Computed values

ordered ZrAuAl₀.₅Ga₀.₅ (P4̄m2) by LDA (remark: doubtful: it includes the strain energy of another functional's geometry) -> energy of mixing from ZrAuGa and ZrAuAl in the F-43m structure -0.206 meV/atom